Simulation summary

Task: estimate the r²SCAN result for O-deficient site (V_O) with added F close to the a-HfO2/a-In2O3 interface (depth in a-HfO2 = 2.0 Å, relative to interface 1) (remark: one site in one model; a lower structure may be missing; not checked against measurements).
Answer: binding energy of F relative to interstitial F at 5.1 Å into the amorphous HfO2, positive for bound, EF at the a-In2O3 VBM 2.22 eV, binding energy of F relative to interstitial F at 5.1 Å into the amorphous HfO2, positive for bound, EF at the a-In2O3 midgap 2.22 eV and F binding energy relative to interstitial F 5.1 Å into a-HfO2, positive if bound, EF at the CBM of a-In2O3 2.22 eV